First-principles data

* alpha-quartz SiO2 in P3221, interstitial F next to interstitial F, charge -1, spin 1/2, about C1 symmetry, nucleus: O with 2 Si at 1.63 to 1.75 Å, 2.25 Å from the atom with the most spin: HSE06 (remark: this charge is never the stable one; HSE06, which gave the structure, may spread the hole too far) isotropic ¹⁷O HFCC -43.4 MHz, anisotropic part b of the ¹⁷O hyperfine interaction (A∥ = a_iso + 2b) -59.3 MHz, ¹⁷O quadrupole coupling constant 5.93 MHz, nuclear quadrupole coupling asymmetry η 0.74, ∫(ρ↑ − ρ↓) dV over the atom's Voronoi cell 0.359 electrons, l = 0 projected spin population in the atom's PAW sphere 0.008 electrons
* monoclinic hafnium dioxide, substitutional Fe on the Hf site (FeHf), charge +2, spin 3, about C1 symmetry, nucleus: O with 1 Fe at 1.80 Å and 2 Hf at 2.16 to 2.18 Å, 1.8 Å from the atom with the most spin: r²SCAN on HSE06 geometries (remark: a lower, rearranged state exists; in a test radical the isotropic part was over 25% off the all-electron value) isotropic ¹⁷O HFCC -6.78 MHz, anisotropic part b of the ¹⁷O hyperfine interaction (A∥ = a_iso + 2b) -3.70 MHz